When AgLa2Y [I-4m2] is calculated with PBEsol (remark: without LO-TO splitting), the highest-frequency Γ mode without LO–TO splitting is 121 cm⁻¹. We ran LDA on Nb2O2IBr3 [P1] (+1% uniaxial strain along [010]) and found that its calculated Eg^dir is 0.817 eV. We ran r2SCAN on SrPbSn2O6 [R3] (remark: without LO-TO splitting) and found that its highest-frequency Γ mode without LO–TO splitting is 611 cm⁻¹. When CuScO2 [C2/m] is calculated with PBEsol, the polycrystalline shear modulus in the Voigt-Reuss-Hill approximation is 46.18 GPa, the isotropic Young's modulus in the Voigt–Reuss–Hill (VRH) scheme is 125.5 GPa, the C11 is 217.1 GPa, the C12 is 72.34 GPa, the C13 is 108.8 GPa and the C33 is 392.4 GPa. We ran PBEsol on Al₂GeO₄ [Ama2, no. 40] and found that its ε∞ (isotropic average) is 3.367 and its n∞ (orientational average) is 1.835. When BaTe₂Y [P4/mmm, no. 123] is calculated with PBEsol, the K0 is 47 GPa. When Cd₃HgS₂Te₂ [P3m1, no. 156] is calculated with PBEsol, the atomic volume is 29.3 Å³ per atom. We ran PBEsol on IIn₃O₄ [P4/mmm, no. 123] (with the lattice vectors of Bi₃O₄I) and found that its average DOS within approximately ±0.2 eV of the Fermi level is 0.117 states/eV per atom.